## (10$\bar{1}$0) Sc$_{6}$MnSb$_{2}$ surface (space group P$\bar{6}$2m, no. 189), terminated by Sc over Sb
DFT (r2SCAN) results
shift of the outer Sc atoms toward the vacuum, relative to the slab midplane: -0.27 Å

## (100) orthorhombic LaGaO$_{3}$ surface, terminated by O over LaGaO, from the bulk band edges
hybrid DFT (HSE06) results
electron affinity (EA): 1.90 eV